{"formula": "SnZrSi2SO7", "sg": "Cm, monoclinic", "xc": "r2SCAN", "electron band mass [m0]": 0.58}
{"formula": "AgAlCl4", "sg": "P-1", "xc": "PBE", "electron band mass [m0]": 0.40}
{"formula": "AlAgSeTe", "sg": "Cc, monoclinic", "xc": "PBE", "electron band mass [m0]": 0.11}
{"formula": "ordered AlAs0.125P0.875", "sg": "P3m1, trigonal", "xc": "PBEsol", "electron band mass [m0]": 0.32}
{"formula": "2H-WSSe", "xc": "PBE+D3(BJ)", "electron band mass [m0]": 0.47}
{"formula": "Sn3Ni3Zr2Hf", "sg": "Imm2, orthorhombic", "xc": "PBEsol", "remark": "doubtful", "electron band mass [m0]": 0.55}
{"formula": "BiSbSeTe2", "sg": "P2/m, monoclinic", "case": "2D sheet, layer count 2", "xc": "r2SCAN+D3(BJ)", "electron band mass [m0]": 0.10}
{"formula": "ordered Hf0.5Zr0.5GeO4", "sg": "I-4m2, tetragonal", "xc": "PBE", "electron band mass [m0]": 0.49}
{"formula": "Re3Te2Se2Br", "sg": "P-1, triclinic", "xc": "PBE+D3(BJ)", "electron band mass [m0]": 1.05}
{"formula": "ordered Sc2.5In0.5YN4", "sg": "Pm, monoclinic", "xc": "PBEsol", "electron band mass [m0]": 0.23}
{"formula": "Ga2SeS", "sg": "P3m1", "case": "sheet, 4 layers", "xc": "PBE+D3(BJ)", "electron band mass [m0]": 0.18}
{"formula": "HfSSe", "sg": "C2/m, monoclinic", "case": "2D sheet, layer count 3", "xc": "r2SCAN+D3(BJ)", "electron band mass [m0]": 0.36}